Simulation summary

According to HSE06 with spin-orbit coupling, on the junction's k-mesh, ZnAlSbSe [Pmn2₁, No. 31] (donors: 5, acceptors: 5, bias: 0.3) has a theoretical band gap of the junction material with spin-orbit coupling of 1.57 eV.
According to HSE06 with spin-orbit coupling, on the junction's k-mesh, Ag4MgBeSi2Se8 [P-4] (donors: 10, acceptors: 10, bias: 0.3) has a theoretical band gap of the junction material with spin-orbit coupling of 2.23 eV.
At the HSE06 with spin-orbit coupling, on the junction's k-mesh level, In2SeS [R3m] (donors: 5, acceptors: 5, bias: 0.3) shows a theoretical band gap of the junction material with spin-orbit coupling of 1.46 eV.
At the HSE06 with spin-orbit coupling, on the junction's k-mesh level, In7GaSe8 [R3m] shows a theoretical band gap of the junction material with spin-orbit coupling of 1.25 eV.